formula  space group  method  result
Pd3Cu  I4/mmm, tetragonal  r2SCAN  unscreened Drude plasma energy 4.98 eV; lowest bare plasma energy over all polarisations 4.29 eV; lowest plasmon excitation energy 7.66 eV; localized surface plasmon resonance quality factor −ε1/ε2 at 633 nm 0.68; opaque-surface solar absorptance α_sol 29 %; T_vis of a 10 nm film 24 %
La2RhSn6  Amm2, orthorhombic  r2SCAN  unscreened Drude plasma energy 3.60 eV; lowest bare plasma energy over all polarisations 1.54 eV; lowest plasmon excitation energy 13.21 eV; opaque-surface solar absorptance α_sol 44 %; T_vis of a 10 nm film 26 %; energy width ΔE of the hyperbolic window 0.00 eV
Hf4AlSn  I422, tetragonal  r2SCAN  unscreened Drude plasma energy 3.39 eV; lowest bare plasma energy over all polarisations 2.80 eV; lowest plasmon excitation energy 16.15 eV; opaque-surface solar absorptance α_sol 48 %; T_vis of a 10 nm film 28 %; energy width ΔE of the hyperbolic window 0.00 eV
Sr2MgPtO6  Fm-3m, cubic  r2SCAN  unscreened Drude plasma energy 1.99 eV; lowest plasmon excitation energy 1.29 eV; width of the transparent window on the high-energy side of the plasmon 0.00 eV; opaque-surface solar absorptance α_sol 73 %; T_vis of a 10 nm film 87 %; mean imaginary part of the interband dielectric function from 800 to 2500 nm 8.4